Simulation summary

compound & case & theory & remark & result \\
\hline
interstitial O in amorphous InGaZnO4 (cooled at 3 K/ps) & at a site where it rests at charge 0 as a peroxide ion, with O bonded to Ga at 1.89 Å, Zn at 2.01 Å, Ga at 2.27 Å, and O bonded to Ga at 1.96 Å, Zn at 2.26 Å, Fermi level at the conduction band minimum, against ½O2 & r2SCAN & a learned potential made the glass; not checked against measurements, and a related check on crystals missed; one site in one model & E$_f$ (q = 0) 1.03 eV; E$_f$ (q = -2) -0.53 eV \\
otherwise H-terminated Si(001)-(2×1) & reaction Si3H8(g) → Si2H5* + SiH3* (dissociative adsorption) at the two atoms of one dimer (bare Si and bare Si), 2.36 nm² supercell & r²SCAN+rVV10 & - & product r(Si–Si), min of 2 new bonds 2.34 Å; length of the longer of the two new Si–Si bonds in the product 2.35 Å \\
trimethylsilylated α-cristobalite SiO$_2$(101) (2.4 OSiMe3/nm², 2.4 OH/nm²) & F atom (bonded to Si of the surface; accepting an H bond from O) of reacted SiF4 (split into CH3F3Si (with CH3 from the slab, with no bond to the surface) and F (on Si)), adsorption density 0.61 nm⁻² & r²SCAN on r²SCAN+rVV10 geometries & one of several forms of this termination; other products may be lower & ground-state QTAIM charge of F -0.86 e; F Bader charge (core-hole state, incl. hole charge) -0.05 e; Bader electrons gained by the adsorbate upon core-hole creation (overestimates the charge transfer) 0.18 \\
cyclo[CH2CH2CH2CHCHCH] adsorbed on Cu(111) & - & optB88-vdW//rev-vdW-DF2 & the same calculation in rev-vdW-DF2 missed its lab check & formation energy w.r.t. CH$_4$(g) + H$_2$(g) 5.31 eV \\
a-HfO$_2$ (6.7 OH/nm²) & bis(cyclopentadienyl)dimethylhafnium adsorbed on a full inhibitor layer of acetic acid (bound by AcOH + OH* → C2H3O2* + H2O; 6.7 per nm²), surface cell area 1.19 nm² & optB88-vdW//r²SCAN+rVV10 & not checked against measurements; one patch of a glass that a learned potential made & adsorption energy for molecular (undissociated) adsorption, negative if favourable -1.02 eV \\
CH$_2$CH(CH)O/Mo(111) & - & rev-vdW-DF2 & this method missed its lab check & ΔE$_{form}$ with CH$_4$, H$_2$O and H$_2$ gases as the energy reference 1.89 eV \\
zincblende BP & substitutional Al on the B site (AlB), neutral charge state & HSE06 & - & direction-independent on-site spring constant k of aluminum 20.8 eV/Å² \\
bare (0001)-oriented ruthenium surface & C atom (in C10H10ClHf; bonded to H, 2 C and Hf; one of 8 alike) of reacted HfCp2Cl2 (split into C10H10ClHf (on Ru) and Cl (on Ru)), adsorption density 0.99 nm⁻² & r²SCAN on r²SCAN+rVV10 geometries & other products may be lower & ground-state QTAIM charge of C -0.13 e; range (max − min) of C 1s shifts over like atoms in the initial-state approximation 0.19 eV \\